* γ-BIBO (P21/c, No. 14): DFT (r2SCAN) mean Bader basin volume (Bi) 17.8 Å³, mean Bader basin volume (B) 1.1 Å³, mean Bader basin volume (O) 11.6 Å³
* CaZrNi10 (Pmmm, No. 47): DFT (r2SCAN) formation energy -0.18 eV per atom
* Pd3PtAg2 (P21/m, No. 11): DFT (r2SCAN) width of hyperbolic range 0.00 eV, mean interband ε2 from 800 to 2500 nm 45
* Tl2Cr2GeSe6 (C2/m, No. 12): r²SCAN+rVV10 sizes of spin moments (with spin-orbit coupling, Cr) 2.85 μB
* Ba2Ru2Ga5 (P4/mmm): DFT (r2SCAN) bulk modulus 56 GPa
* Li2AgIrCl8 (P-1, No. 2): hybrid DFT (HSE06) computed least direct gap 0.22 eV
* MgZn2In (P4/mmm, No. 123): DFT (r2SCAN) interband ε2 (0.5 eV) 33, interband ε2 (0.75 eV) 31, interband ε2 (1 eV) 40, interband ε2 (1.25 eV) 37, interband ε2 (1.5 eV) 29, interband ε2 (2 eV) 21
* Y2Mg3Au4 (P-3m1, No. 164): DFT (r2SCAN) plasma frequency 4.69 eV, rms Fermi velocity 5.69 ×10⁵ m/s, resistivity times mean free path 14.0 ×10⁻¹⁶ Ω m², lowest plasma frequency 3.91 eV, highest plasma frequency 5.03 eV, resistivity times mean free path along best axis 12.3 ×10⁻¹⁶ Ω m²
* YHf5 (P-62m, No. 189): DFT (r2SCAN) (remark: metallic, and in good metals electrons carry most of the heat) bulk over shear modulus 1.69, longitudinal sound speed 3.80 km/s, transverse sound speed 2.19 km/s, mean sound speed 2.43 km/s, Debye temperature 252 K, minimum lattice thermal conductivity 0.55 W/(m K)
* C10H17N3O4 (P21, No. 4): r²SCAN+rVV10 electron mass (along b) 6.1 m_e, electron mass (at 16° from c) 12 m_e, electron mass (at 16° from the normal to the bc plane) 15 m_e
* wolframite-type gallium orthoniobate: DFT (r2SCAN) elastic constant (C44) 78.8 GPa, elastic constant (C55) 112 GPa, elastic constant (C66) 58.8 GPa, elastic constant (C15) -11.5 GPa, elastic constant (C25) -34.2 GPa, elastic constant (C35) -24.4 GPa
* CH3EuO7S (P41, No. 76): r²SCAN+rVV10 field gradient Vzz (C) 4.43 ×10²¹ V/m², field gradient's asymmetry (C) 0.56, field gradient Vzz (S) 1.01 ×10²¹ V/m², field gradient's asymmetry (S) 0.32, quadrupole coupling size (S) 1.69 MHz, highest NQR line (S) 0.858 MHz
* Ca3YPd8 (R3m, No. 160): DFT (r2SCAN) (remark: metallic, and in good metals electrons carry most of the heat) bulk over shear modulus 2.78, longitudinal sound speed 4.57 km/s, transverse sound speed 2.25 km/s, mean sound speed 2.53 km/s, Debye temperature 283 K, minimum lattice thermal conductivity 0.71 W/(m K)
* Zr3Zn4Al2 (C2/m, No. 12): DFT (r2SCAN) elastic constant (C44) 96.4 GPa, elastic constant (C55) 66.5 GPa, elastic constant (C66) 93.9 GPa, elastic constant (C15) -7.4 GPa, elastic constant (C25) 9.6 GPa, elastic constant (C35) -17.9 GPa
* KZnSbS3 (P21/m, No. 11): r²SCAN+rVV10 hole mass (along b) 0.93 m_e, hole mass (at 8° from [101]) 2.5 m_e, hole mass (at 10° from [10−1]) 14 m_e
* Mn2Co2IrPdAl2 (P-4m2): DFT (r2SCAN) volume 12.9 Å³ per atom